Simulation summary

At the HSE06 level, V_Y–V_O in cubic yttrium oxide (Ia-3, #206) (charge 0, spin 1/2, on the Y site with 6 O at a mean 2.28 Å, about C1 symmetry, nucleus: O with 3 Y at 2.12 to 2.22 Å, 3.28 Å from the atom with the most spin) (remark: this charge is never the stable one) shows a principal ¹⁷O hyperfine value (smallest in size) of 0.59 MHz, a principal ¹⁷O hyperfine value (middle in size) of 0.82 MHz, a principal ¹⁷O hyperfine value (largest in size) of -9.66 MHz and a core-polarization part of the isotropic ¹⁷O hyperfine coupling of 2.92 MHz. At the RPBE on r2SCAN geometries level, the Cd_B defect in hexagonal TiB2 (titanium diboride) (P6/mmm, #191) (remark: not checked against measurements; may not be converged with the cell's size) shows a solution energy (against bulk Cd and bulk B) of 8.24 eV. According to r2SCAN, the P_i defect in ZB indium phosphide (charge +1, Cs symmetry, local vibrational mode: the 2nd highest of 7 found about its light atoms) has a share of the mode's kinetic energy (on a P 2.23 Å from the defect's P, the higher in share of 2 such) of 0.31, a share of the mode's kinetic energy (on a P 2.23 Å from the defect's P, the lower in share of 2 such) of 0.30, a share of the mode's kinetic energy (on the defect's P) of 0.29, a share of the mode's kinetic energy (on an In 2.44 Å from the defect's P) of 0.03 and an angle of the motion from a ⟨111⟩ direction (for the defect's P) of 16 degrees. At the HSE06//r2SCAN+rVV10 level, the reaction H2S(g) → S(surface) + H2(g) on 4H polytype SiC(11-20), adsorbed S coverage 3.7 nm⁻² on the initially clean surface (cell area 1.07 nm²) (remark: r2SCAN+rVV10 missed its lab check on metals) shows a mean reaction energy (from zero up to this coverage) of -1.27 eV. At the PBE0-D3(BJ)//ωB97X-D3(BJ) level, the oxidative addition Pt(CH3)2(CO)(g) + CH3CH2I(g) → Pt(C2H5)(CH3)2I(CO)(g) (remark: the same calculation in ωB97M-V missed its lab check on activation energies; backside and radical paths weren't searched) shows an activation enthalpy at 298 K (from separated reactants, singlet path) of 27.6 kJ/mol. At the r2SCAN+rVV10 level, Rh/Rh(2 ML)/Cu(111) (single adatom, pseudomorphic film) (remark: this method missed its lab check on metal adatoms; the adatom is partly embedded, or the surface buckles under it; the slab's magnetism may be an artefact; the added element's arrangement is assumed) shows an adsorption energy from the free atom (negative if bound) of -5.495 eV. At the r2SCAN molecular dynamics level, one impact of a neutral 50 eV Ar atom on unsupported ML h-BN (incident at 75° from the normal, on a line that passes 1.75 Å from N at the top and 1.78 Å from B at the top, slab at 0 K, depths below the host's highest atom, negative above it) (remark: one trajectory, not a mean) shows a depth of the projectile (at 108.9 fs) of -3.57 Å. According to r2SCAN ΔSCF, an In atom (neighbours O at 2.03, 2.12 and 2.19 Å; H at 1.78 Å; nearest metal Zn at 3.30 Å; 1.78 Å from the defect) at an O vacancy holding one H (charge +1; as H on metal; the missing O was bonded to 4 In; nearest metals In at 2.0 Å, In at 2.4 Å, In at 2.5 Å, In at 2.7 Å and Zn at 3.1 Å) in a-In-Zn-O (cation ratio In:Zn = 5:1) (remark: not checked against measurements; a learned potential made the glass; without the cell's charged background, about 0.2 eV higher per unit of positive charge) has a core-level In 3d binding-energy shift (relative to its element's mean in the defect-free film) of 0.44 eV. According to PBEsol + non-self-consistent spin-orbit coupling on rescaled r2SCAN geometries, a free-standing 1.17 nm thick (001) film of TaAs (I41md) (8 atomic layers, unlike faces with the top one Ta-terminated, with 8.4 O atoms/nm² adsorbed in an ordered layer on the top face, 300 K, current along the less conductive in-plane <100> axis) (remark: not checked against measurements) has a ballistic conductance per width (Fermi level shifted by -0.2 eV) of 6.03 G₀/nm, a ballistic conductance per width (Fermi level shifted by -0.1 eV) of 5.45 G₀/nm, a ballistic conductance per width (Fermi level shifted by +0.1 eV) of 3.69 G₀/nm and a ballistic conductance per width (Fermi level shifted by +0.2 eV) of 3.64 G₀/nm. At the rev-vdW-DF2 level, the band of the Si-F stretch of F bonded to Si (one mode per cell) at the reacting site before the step F* + SiF3* → SiF4 (earlier: SiF4 dissociates at its bond to F) on clean Mo(110) (simulation cell of 1.1 nm²) (remark: such values missed their lab check in r2SCAN+rVV10) shows a harmonic wavenumber of 860 cm-1. According to r2SCAN, hexagonal TaSi2 (tantalum disilicide) (P6_222, #180) (C40 structure, (0001)[-12-10] shear, all other stress components relaxed) has a shear modulus (at small strain) of 151 GPa. According to harmonic transition-state theory on r2SCAN+rVV10//rev-vdW-DF2, the reaction O2* → 2 O* on Si-terminated HfSi(210) (axes b < c < a) (remark: the same calculation in rev-vdW-DF2 missed its lab check on barriers; it probably has a faster way to split; the saddle is mainly another motion than the bond's breaking) has a log10 of the forward rate constant in s⁻¹ (200 °C) of 11.7, a log10 of the forward rate constant in s⁻¹ (300 °C) of 11.9, a log10 of the forward rate constant in s⁻¹ (400 °C) of 12.0, a log10 of the backward rate constant in s⁻¹ (300 °C, per site at unit coverages) of -38.6 and a log10 of the reaction probability per collision from the gas (300 °C) of 0.0. According to ωB97M-V//ωB97X-D3(BJ), an intermediate of the gas-phase ligand exchange MoHCp(CO)3 + AlCl3 → MoHCl(CO)3 + AlCpCl2 (spin singlet, original and newly formed bonds coexisting) (remark: not checked against measurements) has an enthalpy at 298 K relative to the separated reactants of 21.4 kJ/mol. According to RPBE//r2SCAN+rVV10, the reaction AsH3(g) + H* → AsH2* + H2(g) (exchange with a surface group; the two bonds swap partners) at a surface Ge atom on H/Ge(001)-(2×1) (surface supercell of 2.56 nm²) (remark: not checked against measurements) has an activation barrier (from the adsorbed state) of 1.60 eV, a transition-state energy (relative to the separated reactants) of 1.80 eV, a reverse barrier (from the adsorbed products) of 2.10 eV and an overall barrier (largest rise from any state to a later one, desorption included) of 1.80 eV. At the RPBE//rev-vdW-DF2 level, the reaction CoCp2(g) + 5 HCHO(g) → Co(s) + 5 C2H2(g) + 5 CO(g) + 5 H2(g) (remark: this method missed its lab check, putting depositions too far uphill) shows an electronic reaction energy of 10.87 eV, a reaction free energy with each gas at 1 bar (200 °C) of 3.41 eV, a reaction free energy with each gas at 1 bar (300 °C) of 2.12 eV and a reaction free energy with each gas at 1 bar (400 °C) of 0.81 eV. According to HSE06 on r2SCAN geometries, an O vacancy with one H 2.5 Å away (charge 0; as H on metal; the missing O was bonded to 2 In and 2 Zn; the metals nearest to the vacant site are In at 2.3 Å, Zn at 2.4 Å, Zn at 2.4 Å, In at 2.8 Å and Zn at 2.9 Å) in amorphous InGaZnO4 (remark: not checked against measurements; a learned potential made the glass; it may ionize in a larger cell; this form is never the stable one in HSE06) has a standard deviation of the whole ESR pattern from In, Ga and H hyperfine splittings of 614.9 mT, a standard deviation of the whole ESR pattern from In, Ga and H hyperfine splittings (without the nucleus that adds most) of 46.5 mT and a participation ratio of the spin (as a share of a cell of about 170 atoms) of 0.041.